DFT results

| Formula | Space group | Case | Functional | Remark | Result |
|---|---|---|---|---|---|
| Si | Fd-3m | Cl interstitial at the 90° Shockley partial dislocation, Burgers vector 1/6⟨112⟩, line along ⟨110⟩, glide plane (111), core structure: glide set, with the single-period reconstruction, one defect per 15.4 Å of line | HSE06 on r2SCAN geometries | the same calculation in r2SCAN missed its lab check; the clean core has a lower form, which was corrected for | binding energy to the dislocation (positive if they attract, charge +1) 1.55 eV |
| SiC | P63mc | Nb_Si at the Si core of the vacancy-type Frank partial dislocation, 4H polytype, b = 1/4[0001], line direction ⟨11-20⟩, fault plane (0001), lowest-energy core found, one defect every 12.3 Å along the line | r2SCAN | this method missed its lab check in Si | binding energy to the dislocation (positive if they attract, charge +1) 1.32 eV; binding energy to the dislocation (positive if they attract, charge 0) 1.82 eV; binding energy to the dislocation (positive if they attract, charge -1) 2.53 eV |
| GaAs | F-43m | Te on As's site at the As core of the perfect 60° dislocation, Burgers vector 1/2⟨110⟩, line along ⟨110⟩, glide plane (111), core structure: glide set, with a 5/7 ring and a single period, one defect per 16.0 Å of line | dielectric-dependent r2SCAN hybrid on r2SCAN geometries | the same calculation in r2SCAN missed its lab check in Si; includes the potential of a charged line, which depends on the cell | binding energy to the dislocation (positive if they attract, charge +1) 0.37 eV |